Computed values

According to PET-OMAD-S (machine-learned potential), Cu<sub>2</sub>Al<sub>3</sub> (No. 164) has an elastic constant C<sub>44</sub> of 40.50 GPa, a VRH Poisson's ratio of 0.314, a longitudinal wave speed c<sub>L</sub> in a polycrystal of 5.895 km/s, a transverse elastic wave velocity in the polycrystal of 3.067 km/s and a Debye temperature from elastic constants of 419.1 K. According to SevenNet-l3i5 (machine-learned potential), SrAu2Al3 (P6/mmm) has an elastic constant C<sub>44</sub> of 20.82 GPa, a VRH Poisson's ratio of 0.377, a longitudinal wave speed c<sub>L</sub> in a polycrystal of 3.577 km/s, a transverse elastic wave velocity in the polycrystal of 1.588 km/s and a Debye temperature from elastic constants of 194.2 K. According to MACE-MPA-0+D3(BJ) (machine-learned potential), In<sub>2</sub>PSb (No. 160) has an elastic constant C<sub>44</sub> of 15.37 GPa, a VRH Poisson's ratio of 0.346, a calculated Vickers hardness (empirical relation) of 2.769 GPa, a longitudinal wave speed c<sub>L</sub> in a polycrystal of 3.835 km/s, a transverse elastic wave velocity in the polycrystal of 1.861 km/s and a Debye temperature from elastic constants of 200.4 K. At the PBEsol level, CuAgCdSnS<sub>4</sub> (No. 82) shows an elastic constant C<sub>44</sub> of 28.29 GPa, a VRH Poisson's ratio of 0.365, a longitudinal wave speed c<sub>L</sub> in a polycrystal of 4.380 km/s, a transverse elastic wave velocity in the polycrystal of 2.016 km/s and a Debye temperature from elastic constants of 240.8 K. According to SevenNet-0 (machine-learned potential), TaAsO<sub>5</sub> (No. 129) has an elastic constant C<sub>44</sub> of 46.85 GPa, a maximum zone-centre vibrational frequency of the computational cell of 962.9 1/cm, a VRH Poisson's ratio of 0.296, a longitudinal wave speed c<sub>L</sub> in a polycrystal of 5.695 km/s, a transverse elastic wave velocity in the polycrystal of 3.066 km/s and a Debye temperature from elastic constants of 430.1 K. At the SevenNet-l3i5 (machine-learned potential) level, CaLa<sub>2</sub>Te<sub>3</sub> (No. 164) shows an elastic constant C<sub>44</sub> of 26.45 GPa, a VRH Poisson's ratio of 0.336, a longitudinal wave speed c<sub>L</sub> in a polycrystal of 3.131 km/s, a transverse elastic wave velocity in the polycrystal of 1.555 km/s and a Debye temperature from elastic constants of 160.5 K. At the PET-MAD-S 1.6 (machine-learned potential) level, La<sub>3</sub>Tl<sub>2</sub>Ga (No. 164) shows an elastic constant C<sub>44</sub> of 8.11 GPa, a VRH Poisson's ratio of 0.432, a longitudinal wave speed c<sub>L</sub> in a polycrystal of 2.623 km/s, a transverse elastic wave velocity in the polycrystal of 0.908 km/s and a Debye temperature from elastic constants of 99.11 K. At the SevenNet-l3i5 (machine-learned potential) level, BaEu4La (P4/mmm) shows an elastic constant C<sub>44</sub> of 8.00 GPa, a VRH Poisson's ratio of 0.324, a longitudinal wave speed c<sub>L</sub> in a polycrystal of 1.909 km/s, a transverse elastic wave velocity in the polycrystal of 0.975 km/s and a Debye temperature from elastic constants of 91.25 K.